DFT results

Ti2NbIn (Cmcm), (001) surface, 4.7 Å film by AM05 (remark: doubtful: it includes the strain energy of another functional's geometry) → specific surface energy 1.9 J m⁻²
orthorhombic LaAuS2 (Pnnm, no. 58), Te-for-S substitution (TeS), on 1 of 16 sublattice sites by HSE06 → calculated maximum bandgap in the neighbourhood of the Fermi energy 1.983 eV, calculated HOMO-LUMO gap 1.983 eV
chalcopyrite CuAlS2 (I-42d), P substituting for Al, 1 in 8 by r2SCAN → energy of substitution 4.5 eV
Pd4CuSn (C2/m), (010) surface, 12.9 Å film by r2SCAN → specific surface energy 1.5 J m⁻²
B2 TiRu, Pb-for-Ru substitution (PbRu), 12.5% Pb doping by HSE06 → DOS within ~0.4 eV of EF 0.455 states/eV per atom
hexagonal Nb4C2SiGe (P-6m2, no. 187), P-for-C substitution (PC), on 1 of 8 sublattice sites by PBEsol → DOS within ~0.4 eV of EF 0.391 states/eV per atom
monoclinic BaSrCrO4(010) surface (P2_1/m, no. 11), thickness t = 8.7 Å by r2SCAN → net spin moment 0.3 μ_B/atom
A15 Cr3Ge by OFR2 (remark: doubtful: it includes the strain energy of another functional's geometry) → formation energy -0.1 eV per atom